{"formula": "tetragonal ScFr3F6", "sg": "#87", "xc": "DFT (r2SCAN)", "average electron effective mass [m₀]": 0.40}
{"formula": "trigonal ZnGeS2", "sg": "#156", "xc": "r2SCAN+rVV10", "average electron effective mass [m₀]": 0.35}
{"formula": "trigonal ZnPbSSe", "sg": "#156", "xc": "DFT (PBEsol)", "average electron effective mass [m₀]": 0.18}
{"formula": "triclinic Ga3AlY4O12", "sg": "#2", "xc": "HISS", "average electron effective mass [m₀]": 0.50}
{"formula": "monoclinic CdCa3F4Cl4", "sg": "#6", "xc": "HSE06+D3(BJ)", "average electron effective mass [m₀]": 0.61}
{"formula": "triclinic Cu2SrSiS3Se", "sg": "#1", "xc": "hybrid DFT (HSE06)", "average electron effective mass [m₀]": 0.44}
{"formula": "rhombohedral HgMgO2", "sg": "#166", "xc": "TASK", "average electron effective mass [m₀]": 0.55}
{"formula": "monoclinic K4SSe", "sg": "#12", "xc": "hybrid DFT (HSE06)", "average electron effective mass [m₀]": 0.29}